Simulation summary

Boltzmann equation in r2SCAN+rVV10 gives ordered TlSn0.5Si0.5Te2 in P2_1/c (temperature: 300) a r2SCAN+vdW average phonon linewidth-to-frequency ratio at 300 K of 10.6 %.
Boltzmann equation in r2SCAN+rVV10 predicts that platinum hafnium sulfide (PtHf11S24) in P-31m (temperature: 300) has a r2SCAN+vdW average phonon linewidth-to-frequency ratio at 300 K of 3.0 %.
Boltzmann equation in r2SCAN+rVV10 predicts that orthorhombic potassium aluminate (temperature: 300) has a r2SCAN+vdW average phonon linewidth-to-frequency ratio at 300 K of 5.5 % and a relative coherence contribution to the lattice thermal conductivity at 300 K (dispersion-corrected r2SCAN) of 53 %.
Boltzmann equation in r2SCAN+rVV10 predicts that CdK2Se4Si in Pca2_1 (temperature: 300) has a r2SCAN+vdW average phonon linewidth-to-frequency ratio at 300 K of 13.0 %.
Boltzmann equation in r2SCAN+rVV10 gives ordered Cd0.375Zn0.625Br2 in C2 (temperature: 300) a r2SCAN+vdW average phonon linewidth-to-frequency ratio at 300 K of 4.7 % and a relative coherence contribution to the lattice thermal conductivity at 300 K (dispersion-corrected r2SCAN) of 53 %.